Calculated properties

r²SCAN gives the (100) HfSiTi surface [#129] (11.2 Å slab) an avg. NN distance rNN of 2.656 angstrom, a film thickness (nucleus to nucleus) of 9.579 angstrom and a minimum atomic pair distance r_min of 2.614 angstrom. HSE06 predicts that the (10-10) GdInPt2 surface [#194] (11.8 Å slab) has an electron work function of 3.67 eV. PBEsol gives a neutral Cs vacancy (site 2 of 2) in Cs2GeSe4 [P-1] (28-atom cell, from the pure elements) a defect formation energy of 3.48 eV. SevenNet-l3i5+D3(BJ) (machine-learned potential) predicts that a 2D slab of BiCO3 [#166] (2-layer stack) has an energy of cleavage of 0.47 J m⁻². r²SCAN gives Rh-site Cr (CrRh) in Rh3W [#194] (substitution level 1/18) a D(E) averaged from about 0.4 eV below to about 0.4 eV above EF of 0.635 states/eV per atom. LDA gives a neutral vacancy on the Tl sublattice (VTl) in Br2Cl4Tl2W [#12] (36-atom simulation cell) a D(E) averaged from about 0.4 eV below to about 0.4 eV above EF of 0.797 states/eV per atom. HSE06 gives a neutral Te-on-Se antisite defect (TeSe) in Cd3Se2Te [#119] (30-atom simulation cell) an average outward displacement of the defect's nearest neighbors of 0.136 angstrom and a largest atomic shift in the host crystal of 0.150 angstrom. PBEsol predicts that ordered Ta0.25Nb0.75Rh3 [#229] has a formation enthalpy of -0.57 eV atom⁻¹. HSE06 predicts that the (101) AgAlSe2 surface [#84] (17.2 Å slab) has an electron affinity of 3.06 eV. optB86b-vdW predicts that the (11-20) AuH2Li surface [#166] (14.1 Å slab) has an ionization energy of 5.03 eV. optPBE-vdW predicts that a neutral Zn vacancy in LaAg3Zn2 [P6/mmm] (36-atom cell, from the pure elements) (remark: doubtful: it includes the strain energy of another functional's geometry) has a defect formation energy of 0.77 eV. PBEsol gives Ta-site Nb (NbTa) in Ca2O7Ta2 [#12] (substitution level 1/6) a calculated maximum gap around the Fermi energy of 4.279 eV and a calculated energy gap between occupied and unoccupied states of 4.279 eV. PBEsol predicts that Sc-site Lu (LuSc) in K2O6RuSc [#225] (substitution level 1/4) has a D(E) averaged from about 0.4 eV below to about 0.4 eV above EF of 0.392 states/eV per atom. r²SCAN+D3(BJ)-ATM predicts that a neutral vacancy on the Nb sublattice (VNb) in N4NbTa2Zr [#187] (32-atom supercell, elemental reference states) has a defect formation energy of 2.52 eV. rev-vdW-DF2 gives a 2D slab of NiO2 [#186] (number of layers: 1) an ionization energy of 8.60 eV. PBEsol predicts that the (0001) surface of Rh7Pt2 [P-31m] (13.2 Å film) has an electron work function of 5.35 eV. HSE06 predicts that the (110) BaF6Si surface [#225] (9.0 Å slab) has an avg. NN distance rNN of 1.795 angstrom, a film thickness (nucleus to nucleus) of 8.254 angstrom and a minimum atomic pair distance r_min of 1.630 angstrom. PET-OMAD-S (machine-learned potential) predicts that Nb4RuV [#65] has a B0 of 179 GPa. mBEEF gives a 2D slab of SbScSe2Te [#8] (number of layers: 1) (remark: doubtful) an electron affinity of 4.67 eV. vdW-DF gives the (110) AgInLaSr surface [#216] (5.5 Å slab) an electron work function of 2.13 eV. PBEsol predicts that the (100) Co3Ta surface [#139] (3.6 Å slab) has a magnetization M of 0.67 Bohr magnetons per atom. HSE06 predicts that the (100) Ta8W surface [#139] (19.6 Å slab) has a calculated electronic band gap of 0.00 eV. SCAN+rVV10 predicts that the (010) surface of Mg2HgS3 [Fdd2] (18.2 Å film) (remark: doubtful: it includes the strain energy of another functional's geometry) has a surface energy per unit area of 0.55 J m⁻². HSE06 predicts that a sheet of GeO [Pmn21] (2 layers) has an electron affinity of 2.96 eV. SCAN gives a neutral N vacancy in a sheet of PdN2O6 (36-atom cell) (remark: doubtful) an electron affinity of 5.89 eV. PBEsol predicts that La2CuPd5Al [Cm] (remark: doubtful: the cell and its end members may not have kept one structure) has a ΔE_mix vs. P-3m1 La2Pd6Al and P-3m1 La2Cu6Al of 2.688 meV atom⁻¹. As measured, undoped O6Ta2Zn (Pbcn) has a band gap of 4.36 eV. HSE06 predicts that Ta-site Te (TeTa) in trirutile O6Ta2Zn (substitution level 1/8) (remark: doubtful: a missing or small moment may come from starting with too little spin, or none) has a calculated maximum gap around the Fermi energy of 2.331 eV, a calculated energy gap between occupied and unoccupied states of 0.000 eV, a total spin magnetic moment of the cell of 0.000 μB and a maximum local spin moment of 0.000 μB. rVV10 gives a neutral Sc-on-P antisite defect (ScP) in P2Rh5Sc2 [#123] (36-atom simulation cell) a D(E) averaged from about 0.4 eV below to about 0.4 eV above EF of 0.538 states/eV per atom. r²SCAN gives Cd6HgMgS4Se4 [#6] a me* of 0.12 m₀. LAK gives Hf6RuAl2 [P-62m] a D(E) averaged from about 0.4 eV below to about 0.4 eV above EF of 0.852 states/eV per atom. PET-OMat-S (machine-learned potential) gives Cr-site Mn (Mn_Cr) in AlCr4V [#216] (substitution level 1/16) an energy of substitution of -0.25 eV. r²SCAN predicts that a neutral vacancy on the Bi sublattice (VBi) in Bi2IO4Yb [#123] (32-atom supercell, elemental reference states) (remark: doubtful) has a defect formation energy of 6.03 eV.